Simulation summary

Calculations on GaSmO3 (Pnma, No. 62) with r²SCAN+rVV10 yield a ΔHf of -3.03 eV per atom.
With r2SCAN, we obtain for hexagonal Mn3Ge(20-21) surface (P63/mmc, No. 194) a surface energy γ of 1.32 J/m2.
Calculations on the (001) surface of Zn3Hf2O7 (Cmc21) with r2SCAN yield a surface energy γ of 1.42 J/m2.
With r²SCAN, with independent particles, we obtain for ordered ScCd0.25Zn0.75 (P4/mmm, No. 123) an imaginary refractive index k of the film at 193 nm of 2.74 and a real part of the film's complex refractive index at 193 nm of 1.08.